First-principles data

bare RuAl (110) substrate, F atom (bonded to Al and Ru of the surface) of reacted ClF3 (split into Cl (on Al and Ru), F (on Al and Ru) and 2 × F (on Al)), 1.00 nm⁻² coverage by RPBE ΔSCF on r2SCAN+rVV10 geometries (remark: not checked against measurements; other products may be lower) => chemical shift ΔE$_{b}$ of the F 1s photoelectron line against its mean position for the different Cl-bonded F atoms in ClF$_{3}$ vapour, on adding the substrate's work function before adsorption -4.28 eV